DFT results

formula, space group, case, theory, remark, result
vapor-phase ligand metathesis of TiF4 with Al(C2H5)3 giving Ti(C2H5)F3 and Al(C2H5)2F, -, -, ωB97M-V//ωB97X-D3(BJ), -, Eckart tunneling coefficient of the highest-lying transition state at 100 °C 1; Eckart tunneling coefficient of the highest-lying transition state at 200 °C 1; Eckart tunneling coefficient of the highest-lying transition state at 300 °C 1; Eckart tunneling coefficient of the highest-lying transition state at 400 °C 1
α-cristobalite SiO2(101) at a single-silanol coverage of 4.9 groups/nm², -, "etch step (*O)3Sn(OH) + HCl(g) → (*O)3SnCl + H2O(g) (HCl replacing OH; Sn in place of the reacting Si atom), in-plane cell area of 1.63 nm²", HSE06-D3(BJ)//r²SCAN+rVV10 with a CCSD(T) cluster correction, r2SCAN+rVV10 missed its lab check on barriers; a higher saddle may lie on the way; the saddle covers only a later part of the step, "reaction barrier relative to the initial structure of the pathway 0.20 eV; transition-state energy relative to the separated reactants -0.87 eV; largest forward energy span between any two states of the reaction profile, including desorption 0.57 eV"
C substituting for one Al atom at a depth of 2.1 Å in Al/Ni-terminated NiAl(110), -, carbon relaxes away from the ideal site, rev-vdW-DF2, "this method missed its lab check on pure metals; metastable, as a structure with a displaced host atom lies lower", "reaction energy for C substitution on the Al site, consuming CH4(g) and producing 2 H2(g) and Al(s) 4.60 eV"
otherwise hydrogen-terminated silicon (001)-(2×1) with one arsenic atom in the nearest equivalent top site not bonded to the reaction site, -, "reaction Cl* + H* → HCl(g) (recombinative desorption) at neighbouring atoms of two dimers in one row (Si-Cl and Si-H), no H on As, 2.36 nm² surface cell", transition-state theory on HSE06-D3(BJ)//r²SCAN+rVV10, r2SCAN+rVV10 missed its lab check on barriers; the products lie above the transition state, log10(k/s⁻¹) at 400 °C -7.9; log10(k/s⁻¹) at 600 °C -2.9; log10(k/s⁻¹) at 800 °C 0.3; log10(k/s⁻¹) at 1000 °C 2.4
the reaction AlH(N(CH3)3)* → Al(N(CH3)3)* + H* on Mo(110), -, -, rev-vdW-DF2, this method missed its lab check, reaction barrier measured from the adsorbed reactant 0.04 eV
"fluorinated α-Al2O3(0001), with 5.1 terminal F and 5.1 bridging F per nm²", -, "recoil ejection of AlF from the surface, kick along the outward normal to the group AlF as a whole, which has 2 Al-O and 1 Al-F bonds to the surface and whose Al lies 1.61 Å below the highest atom, 1.37 nm² cell at 0 K, one trajectory after a recoil of 14.15 eV", r²SCAN molecular dynamics, -, normal kinetic energy of AlF at 7.04 fs 12.29 eV; normal kinetic energy of AlF at 14.48 fs 8.79 eV; normal kinetic energy of AlF at 23.37 fs 5.36 eV; normal kinetic energy of AlF at 37.62 fs 3.04 eV; normal kinetic energy of AlF at 50.63 fs 2.47 eV; normal kinetic energy of AlF at 66.79 fs 2.08 eV
indium gallium zinc oxide InGaZnO4, "P2/m, no. 10", "indium–oxygen divacancy (VIn–VO), cation-ordered cell, minimum-energy defect configuration for every charge state", r²SCAN, not checked against measurements, "relaxation volume in charge state -1 with the Fermi level at the valence band maximum 1.1 Å³; trace of the relaxation volume tensor for q = -1, EF at the CBM -2.0 Å³; rate of change of the formation energy with equibiaxial tensile strain in (001), charge -1, Fermi level at the top of the valence band 24 meV/%; first derivative of the defect formation energy with respect to tensile strain, [100] uniaxial stress, q = -1, Fermi level pinned at the top of the valence band 42 meV/%"
"layered hexagonal (held flat) AlN with B on 8.33% of the cation sites, with the dopants confined to every second basal plane", -, "stress-free, Al44B4N48 cell", r²SCAN+rVV10, -, volume per cation 19.01 Å³; c/a axial ratio 1.305
the gas-phase dissociative ionization e⁻ + HfH2F2 → HfH2F + F⁺ + 2 e⁻, -, -, CCSD(T)//ωB97X-D3(BJ), not checked against measurements; a structure keeps a stray imaginary mode, thermochemical threshold Eth(0 K) 24.60 eV
aqueous [Ca(OH)(H2O)6]⁺, -, "capped trigonal prismatic, singlet", ωB97M-V/SMD//B3LYP-D4 with no outer waters, -, Wiberg bond order of the Ca–hydroxide bond 0.08; lowest Ca–O(H2O) WBI 0.03; maximum Ca–OH₂ Wiberg bond index 0.06
CH2C(OH)CHCO* → CH2C(O)CHCO* + H* on Ni(111), -, -, harmonic transition-state theory on r²SCAN+rVV10//rev-vdW-DF2, the same calculation in rev-vdW-DF2 missed its lab check on barriers, log10 of the forward rate coefficient in s⁻¹ at 200 °C 7.7; log10 of the forward rate coefficient in s⁻¹ at 300 °C 8.6; log10 of the forward rate coefficient in s⁻¹ at 400 °C 9.2; log10 of the backward rate constant in site⁻¹ s⁻¹ at 300 °C and unit coverages 2.8; log₁₀ of the surface reaction probability per collision from the gas phase at 300 °C 0.0
free pair of neutral cobalt and arsenic atoms, -, "ΔE = E_pair − ΣE_atom, lowest electronic state identified", scalar-relativistic r²SCAN, not checked against measurements, E_int at R = 0.6 Å 780.0 eV; E_int at R = 0.7 Å 458.5 eV; E_int at R = 0.8 Å 273.2 eV
otherwise bare anatase TiO2(101) slab carrying 5.2 adsorbed HF per nm², -, "removal of one surface atom as H2O(g), cell area 1.16 nm²", HSE06//r²SCAN+rVV10, not checked against measurements; an upper bound, "energy cost of removal at the easiest site found, with any ligands abstracted from the surface 1.26 eV"
dissociative attachment process e + CuO2 → O⁻ + CuO in the gas phase, -, -, ωB97M-V//ωB97X-D3(BJ), not checked against measurements; the double hybrid and the other functionals disagree; a ground state's spin is unsure, thermochemical threshold Eth(0 K) 1.06 eV
amorphous HfO2 with 6.7 OH/nm², -, "full inhibitor layer of (diethylamino)trimethylsilane (bound by SiMe3(NEt2) + H* → SiC3H9* + C4H11N), lateral cell area 1.19 nm², 2.5 molecules per square nanometre", rev-vdW-DF2//r²SCAN+rVV10, r2SCAN+rVV10 missed its lab check on layers' densities and losses; one patch of a glass that a learned potential made, layer-averaged reaction energy per molecule -0.86 eV; ΔE for re-adding the most weakly bound molecule to the layer -0.66 eV
first transition state in the aqueous oxidation of the Si-Si bond of SiH2(OH)-SiH2F (a cluster model of silicon) by peracetic acid, -, "3 further explicit waters, etchant at 1 mol/L, multistep oxidation; at this point: Si-O forms and H transfer", ωB97M-V/SMD//B3LYP-D4, -, Wiberg bond order between the central Si and the leaving Si 0.93; q_IAO(central Si) 0.81 e; IAO charge q(Si) of the leaving atom 0.85 e